First-principles data

Task: estimate the HSEsol result for ordered Ta0.4Nb0.6 [I4/mmm].
Answer: atomic volume 17.5 A^3/atom

Q: What does PBEsol give for KRuO3 [P21/c] ((001) in-plane biaxial strain of +0.5%) (remark: doubtful: the cell isn't fully relaxed)?
A: The atomic volume is 19.8 A^3/atom.